DFT results

According to DFT-r2SCAN, Nb5PdSe8 [#6] (pair arrangement: intermediate) has a density of states within about 0.4 eV of the Fermi level of 0.415 states/eV per atom and an interaction energy of the pair (negative for attraction) of 0.342 eV.
According to DFT-PBEsol, the (001) facet of erbium orthovanadate (ErVO4) [#88] (film 8.3 angstroms in thickness) (remark: doubtful: the run may have ended in a false, metastable or unconverged electronic or spin state) has a surface energy of 0.7 J/m².
At the DD-RSH-CAM level, Tl substituting for In (site 2 of 2) in KInBr3 [P-3] (1 in 8) shows a calculated widest gap near the Fermi level of 4.125 eV and a calculated gap between filled and empty levels of 4.125 eV.
At the optB88-vdW level, Ir2NiO6(101) [#136] (film 8.0 angstroms in thickness) (remark: doubtful: it includes the strain energy of another functional's geometry) shows a surface energy of 2.6 J/m².
At the r2SCAN+rVV10 level, a 2D slab of FePd2O6 [#162] (number of layers: 1) (remark: doubtful) shows a net moment of 0.4 μB per atom.
According to DFT-r2SCAN, Se substituting for As (site 3 of 4) in InAl2As2Sb [P3m1] (1 in 12) has a calculated gap between filled and empty levels of 0.000 eV.
According to HSE12s+SOC, a thin film exposing the (11-20) face of CaZrP2 (≈9-Å-thick layer with the outermost Ca substituted by Cd, indices in the ordered crystal's lattice basis) has an electron affinity of 4.7 eV.
At the DFT-r2SCAN level, a Cd substitutional on Ag (site 2 of 2) in Mg4Ag3Ga [#123] (1 in every 12 substituted) shows a substitution energy of 0.3 eV.
According to DFT-HSE06, Hf6GeAs2(10-10) [#189] (film 12.4 angstroms in thickness) (remark: doubtful: it includes the strain energy of another functional's geometry) has a surface energy of 1.7 J/m².
At the DFT-PBEsol level, SrAu2Cu(10-10) [#166] (film 10.2 angstroms in thickness) shows a work function of 3.7 eV.
According to HISS, neutral antisite Al on the Zn sublattice in PtZn2Al [#194] (32 atoms/cell) has a density of states within about 0.4 eV of the Fermi level of 0.172 states/eV per atom.
According to DFT-PBEsol, Cr substituting for Ga in L12 Fe3Ga [Pm-3m] (1 in 8) (remark: doubtful) has a substitution energy of 1.0 eV.
At the PET-OMat-S (machine-learned potential) level, a neutral Pb self-interstitial in Pb2Sn4Se5Te [#156] (36-atom cell, μi = μi(pure element)) (remark: doubtful: a label or description may not fit the structure that was computed) shows a defect formation energy of 1.4 eV.
According to DFT (LDA), a neutral Ga vacancy (site 3 of 4) in Ga4Al3P4As3 [#44] (28-atom cell, μi = μi(pure element)) (remark: doubtful: it includes the strain energy of another functional's geometry) has a defect formation energy of 4.0 eV.
According to LDA+U, a S substitutional on Br in H4CoO2Br2 [#12] (1 in every 6 substituted) has a calculated gap between filled and empty levels of 0.141 eV.
According to WC, the (110) facet of zinc metatitanate (ZnTiO3) [#36] (film 11.8 angstroms in thickness) has an ionization potential of 6.8 eV.
According to BLYP, Li2IrSi3(10-10) [#194] (film 12.9 angstroms in thickness) (remark: doubtful: it includes the strain energy of another functional's geometry) has a surface energy of 0.6 J/m².
At the HISS level, FePt3Ga(100) [#15] (film 8.7 angstroms in thickness) (remark: doubtful: it includes the strain energy of another functional's geometry) shows a surface energy of 1.5 J/m².
At the DFT-PBEsol level, Sc4Au2CuGa(11-20) [#166] (film 4.7 angstroms in thickness) shows a work function of 3.7 eV.
According to r2SCAN+D3(BJ), Pt5PdTe4S8 [#1] has a volume of 21 Å³ per atom.
According to DFT-PBEsol, a neutral In vacancy (site 2 of 5) in Ca3YIn12 [#123] (32 atoms/cell) has a density of states within about 0.4 eV of the Fermi level of 0.477 states/eV per atom.
According to DFT-r2SCAN, PbCO2Cl(110) [#12] (film 8.3 angstroms in thickness) has a calculated smallest direct gap of 3.709 eV.
At the r2SCAN+rVV10 level, RbCrCl3 [#2] (remark: not the ground state) shows a largest spin moment on one atom of 3.582 μB.
At the DFT-r2SCAN level, a thin film exposing the (10-10) face of Mg2Eu (about 11 Å thick, with strontium in place of the outermost europium) shows a work function of 2.8 eV.